Calculated properties

Within RPBE//rev-vdW-DF2, the elementary step CCHCH₂CCCH₂CH₂CO* + O* → CCHCHCCCH₂CH₂CO* + OH* on Ir(211) is found to have a reaction barrier referenced to the separately adsorbed reactants of 1.43 eV.

the K–Bi pair (neutral atoms, isolated) (ΔE = E_pair − ΣE_atom, lowest electronic state identified) was studied in scalar-relativistic PBE0 (remark: not checked against measurements), where its E_int at R = 0.7 Å equals 750.8 eV, its E_int at R = 0.8 Å equals 463.7 eV, its E_int at R = 0.9 Å equals 299.8 eV and its E_int at R = 1 Å equals 199.8 eV.

Within RPBE on r2SCAN geometries, vacancy-mediated migration of Co in Ru (P6₃/mmc, #194) (Ru-site substitutional–vacancy pair, vacancy also on the Ru site) is found to have a magnetic moment of Co at the transition state of 0.9 μB.

the reaction CHOH* → COH* + H* on Si-terminated Mo3Si(110) was studied in rev-vdW-DF2 (remark: not checked against measurements), where its reaction energy with each species adsorbed separately equals 0.47 eV.

An In atom (bonded to 5 O at 2.12 to 2.17 Å) in amorphous In-Ga-Zn-O (In:Ga:Zn = 3:1:1) (undefected host, quenched structure no. 1) was studied in DFT-r2SCAN (remark: such values missed their lab check, which had only other elements; a learned potential made the glass; the sign means little, as η is near 1), where its C_Q(¹¹⁵In) equals -147 MHz and its EFG asymmetry parameter η equals 0.94.

Within transition-state theory on ωB97M(2)//PBE0-D3(BJ), the gas-phase reaction Te(tBu)2 + H2O → Te(tBu)(OH) + isobutane (remark: not checked against measurements; the barrier from the reactants' complex may be much higher) is found to have a log10 k_eff (s⁻¹) per molecule at 100 Pa co-reactant pressure and 200 °C of -23.9, a log10 k_eff (s⁻¹) per molecule at 100 Pa co-reactant pressure and 300 °C of -19.2 and a log10 k_eff (s⁻¹) per molecule at 100 Pa co-reactant pressure and 400 °C of -15.9.

WO₂F₃(H₂O)⁻ (aq) (six-coordinate, distorted octahedral, singlet spin state) was studied in ωB97M-V/SMD//B3LYP-D4 with no outer waters, where its orbital energy of the HOMO equals -10.706 eV, its LUMO energy (may be a diffuse state) equals 0.763 eV, its solvation energy from a continuum solvent model equals -284.5 kJ mol⁻¹ and its dipole moment in the center-of-mass frame equals 6.87 D.

Within detailed balance with unit sticking on rev-vdW-DF2, Al(EtCp) adsorbed on Al/Co-terminated CoAl(110) (remark: this method missed its lab check on binding energies) is found to have a log10 of the desorption rate constant in s⁻¹ at 200 °C of -15.4, a log10 of the desorption rate constant in s⁻¹ at 300 °C of -9.6 and a log10 of the desorption rate constant in s⁻¹ at 400 °C of -5.6.

A Cl atom (in CH3Cl3MoO; bonded to Mo; accepting an H bond from O; one of 3 alike) of the adsorbed product of the step O-MoCl4* + MeOH → O-MoCl3(OMe)* + HCl (earlier: MoCl5 binds at O-H and loses Cl as HCl) on (101)-oriented α-cristobalite SiO₂ with a single-silanol surface concentration of 4.9 × 10¹⁴ cm⁻² (areal coverage of 0.61 per square nanometer) was studied in HSE06 ΔSCF on r2SCAN+rVV10 geometries (remark: its lab check passed, but had no case like this; the product may have lower forms), where its Cl 2p3/2 binding energy (referenced to the vacuum level of the adsorbate-free surface, calibrated to one measured line) equals 204.53 eV.

Within a mean-field microkinetic model on r2SCAN+rVV10//rev-vdW-DF2 (worse than guessing on published processes), thermal ALD of Al3Ti on Al-terminated Al3Ti(110) from Ti(CH3)2Cp2, then Al(CH3)3, then H2 (doses: 10 Pa for 2 s then 100 Pa for 10 s then 100 Pa for 10 s, with 5 s purges) (remark: this model missed its lab check; the model has no sink for the precursor's carbon, so any that stays limits growth; saturation is unsure, as dense layers rebuild the surface; no growth of Al3Ti, with solid TiC favoured; that may be false, as this functional puts deposition too far uphill) is found to have a net per-cycle Al growth at 100 °C of 0.00 atoms/nm², a net per-cycle Ti growth at 100 °C of 0.00 atoms/nm², a net per-cycle Al growth at 200 °C of 0.00 atoms/nm² and a net per-cycle Ti growth at 200 °C of 0.00 atoms/nm².

HCHO adsorbed on Co/Si-terminated CoSi2(110) was studied in rev-vdW-DF2, where its closest C(ads)–Si(surf) contact equals 1.94 Å, its closest O(ads)–Si(surf) contact equals 1.68 Å, its C-H bond length of the adsorbed species equals 1.10 Å and its C-O bond length of the adsorbed species equals 1.43 Å.

A surface F atom (bonded to 3 Mg; level with the surface's top heavy atom; one of 12 alike) of fluorinated MgO(111), with 13.1 bridging F per nm² was studied in r2SCAN+rVV10, where its fluorine–magnesium bond length equals 1.96 Å.

Within HSE06 on r2SCAN geometries, an O atom (bonded to 3 In and 1 Ga; 3.68 Å from the defect) at an O vacancy (charge 0; the missing O was bonded to 3 Ga; nearest metals Ga at 1.5 Å, Ga at 1.7 Å, Ga at 2.5 Å, In at 3.0 Å and Ga at 3.3 Å) in amorphous In-Ga oxide (In:Ga = 1:1) (remark: such values missed their lab check; a learned potential made the glass) is found to have a nuclear quadrupole coupling constant C_Q of ¹⁷O of -2.00 MHz.

One CH4 molecule in amorphous silicon oxycarbide with 9% C and no H (modelled as Si42C10O64) (at one cell's bottleneck, in a ring of 10 Si, 1 C and 9 O atoms, centred 2.34 Å from the nearest atom of the undisturbed glass, closest contact H to O 2.04 Å) was studied in r2SCAN+rVV10 (remark: not checked against measurements; the glass is a bond-switching model), where its activation energy for permeation, from the gas phase to the top of the easiest path through the glass equals 1.18 eV, its diffusion energy barrier ΔE_diff (top of the easiest pathway through the glass, with the lowest-energy site as zero) equals 1.55 eV and its ΔZPE (permeation barrier) equals 0.14 eV.

Within r2SCAN-D4//ωB97X-D3(BJ), the gas-phase dissociative ionization e⁻ + SiBr(OMe)2 → SiBr(OMe) + OCH3⁺ (rearranged) + 2 e⁻ (remark: not checked against measurements) is found to have a thermodynamic threshold (T = 0 K) of 10.38 eV.

the elementary step CH₃NC* + O* → CH₂NC* + OH* on W(110) was studied in rev-vdW-DF2 (remark: this method missed its lab check), where its reaction barrier referenced to the separately adsorbed reactants equals 1.78 eV.

Within r2SCAN-D4//ωB97X-D3(BJ), the gas-phase dissociative ionization e⁻ + Nb(OEt) → Nb⁺ + OEt + 2 e⁻ (remark: not checked against measurements; an atom's spin-orbit lowering may be too small; a structure keeps a stray imaginary mode) is found to have a thermodynamic threshold (T = 0 K) of 11.13 eV.

Si₄O₅N₂/Si(001) interface with a nearby oxygen vacancy (4.7 Å into the amorphous Si4O5N2 from interface 1, total charge +1, reaction: among the atoms of Si-H-Si, a step that breaks Si-H and forms N-H) was studied in DFT-r2SCAN (remark: one path at one site in one model; a more direct path may be much lower; not checked against measurements), where its forward energy barrier equals 2.87 eV.

Within harmonic transition-state theory on r2SCAN+rVV10//rev-vdW-DF2, the surface step NiCl* + H* → Ni* + HCl* on the Ni(111) surface (remark: the same calculation in rev-vdW-DF2 missed its lab check on barriers; probably too high; only an estimate, as no saddle converged) is found to have a base-10 logarithm of the per-site forward rate constant in s⁻¹ at 200 °C and unit coverages of -5.9, a base-10 logarithm of the per-site forward rate constant in s⁻¹ at 300 °C and unit coverages of -2.1 and a base-10 logarithm of the per-site forward rate constant in s⁻¹ at 400 °C and unit coverages of 0.6.

A Zn atom (bonded to 4 O; to 5 O without the defect; 3.23 Å from the defect) at an O vacancy holding one H (charge +1; as H on metal; the missing O was bonded to 3 In and 1 Zn; nearest metals In at 2.0 Å, In at 2.3 Å, In at 2.5 Å, Zn at 2.6 Å and Zn at 2.6 Å) in amorphous In-Zn oxide (In:Zn = 1:1) was studied in HSE06 on r2SCAN geometries (remark: such values missed their lab check; a learned potential made the glass), where its C_Q (e²qQ/h) of ⁶⁷Zn equals -22.0 MHz.

a 2-atom Co cluster on monolayer WSe2 (lowest form found, unreacted with the surface) was studied in r2SCAN+rVV10 (remark: this method missed its lab check; an atom lies within the surface; rests on an intact structure that is metastable against reacting with the surface; the flat form isn't level), where its energy per atom to break the cluster up completely into isolated adatoms on the surface equals 0.48 eV, its single-atom removal energy, referenced to an isolated adatom on the surface equals 0.96 eV and its mean adsorption energy per atom relative to free atoms (positive = exothermic) equals 2.19 eV.

Within r2SCAN+rVV10, monolayer WS₂ with an adsorbed Mo_5 cluster (remark: this method missed its lab check; reactions weren't searched for, so a lower one may exist) is found to have an energy of the configuration with broken surface bonds relative to the lowest-energy intact one of -1.88 eV.

AlH(CH₃)₂(ad) → Al(CH₃)₂(ad) + H(ad) on Al/Sc-terminated Al₃Sc(111) precovered with 16.4 × 10¹⁴ Al atoms/cm² (slab cell with a surface area of 1.16 nm²) was studied in r2SCAN+rVV10//rev-vdW-DF2 (remark: the same calculation in rev-vdW-DF2 missed its lab check on clean surfaces' barriers; the barrier may be too high, as the path starts above the reactants' lowest state; counts from the reactant's rearranged layer), where its E_TS relative to the gas-phase reactant equals -1.09 eV.

Within DFT-PBEsol, polar orthorhombic (Pca21) ZrO₂ with Co on 6.25% of the cation sites and compensating vacancies on 3.12% of the O sites (fully relaxed, one Zr₃₀Co₂O₆₂ SQS, lowest unconstrained polarization switching pathway found for 32 f.u.) (remark: not checked against measurements; its saddle is one of uniform reversal) is found to have a polarization reversal barrier of 19.7 meV per formula unit.